DFT results

[rev-vdW-DF2] ordered W0.25Mo0.75O3 (Amm2): lattice constant a = 7.510 Å, lattice constant b = 3.773 Å, lattice constant c = 14.37 Å, density = 5.413 g/cm³, mean distance to the nearest neighbour = 1.807 Å, mean spacing of the layers = 7.185 Å
[optB88-vdW] HfRh3 (Pm-3m): density of states within about 0.2 eV of the Fermi level = 0.894 states/eV per atom, mean Fermi velocity = 4.288 10⁵ m/s
[GGA-PBEsol] intermetallic HfScW2V2 (Imm2): volume = 16.9 Å³/atom
[r²SCAN] NaReO4 (sodium rhenium oxide) (C2/c), Va_{Na} (q = 0), 24-atom cell: net spin moment of the cell = 0.998 μB, largest spin moment on one atom = 0.073 μB
[vdW-DF-C09] ordered In0.25Ga0.75P (R3m), Cd_{Ga} (site 3 of 3), under +3% of biaxial strain in the (0001) plane ({111} on the underlying cubic axes), 1 in 12 (remark: doubtful: it includes the strain energy of another functional's geometry): substitution energy = 1.36 eV
[GGA-PBE] HfTiC (hafnium titanium carbide) (Cmmm), (1 0 0) surface, 7.1 Å film: density of states within about 0.2 eV of the Fermi level = 1.057 states/eV per atom
[vdW-DF-cx] ordered W0.25Mo0.75Se0.25Te1.75 (Pm) (remark: doubtful: it includes the strain energy of another functional's geometry): energy of formation = -0.17 eV/atom
[DFT-LDA] Al3BN4 (P-43m): computed band gap = 3.28 eV
[BLYP] δ-AuSn, Zn_{Sn}, 1 in 16 (remark: doubtful: it includes the strain energy of another functional's geometry): substitution energy = 0.07 eV
[GGA-PBE] orthorhombic ZnSiN2 (Pna21), (100) surface, 13.1 Å film: computed band gap = 2.12 eV
[HSE] tetragonal LaVO4 (I41/amd), (110) surface, 5.3 Å film: computed smallest direct gap = 4.840 eV
[GFN1-xTB (tight binding)] NbW2MoSe8 (niobium tungsten molybdenum selenide) (Pmm2), Va_{W} (q = 0) (site 2 of 2), 24-atom cell: density of states within about 0.4 eV of the Fermi level = 0.767 states/eV per atom
[DFT-LDA] PbI2 (Cmce), sheet, 1 layer: electron affinity = 4.16 eV
[GGA-PBE] 2H-GaAs(11-20) slab, 10.1 Å film: ionization energy = 5.12 eV; vs experiment: GaAs (F-43m): ionisation energy = 5.5 eV (sum of gap and electron affinity)
[PBE+D3(BJ)] PbSnO2 (P4/nmm), sheet, 3 layers (remark: doubtful): height between the outermost atoms = 12.26 Å
[GGA-PBEsol] AuCuO (gold copper oxide) (Cmme): lattice constant a = 6.093 Å, lattice constant c = 4.236 Å